Computed values

| Formula | System | Theory | Remark | Segregation energy E_seg with respect to the middle of the film (negative values favor segregation) [eV per Si] |
|---|---|---|---|---|
| a free-standing (101) film of 6 cation layers cut from tetragonal (P42/nmc) ZrO2 | indexed on a 3.6 × 3.6 × 5.2 Å cell, 1×2 cell, bare, doped with 1 Si for Zr per 91 Å² cell, dopants in the outermost cation layer | PBEsol on r2SCAN+rVV10 geometries | the same calculation in r2SCAN+rVV10 missed its lab check | -0.187 |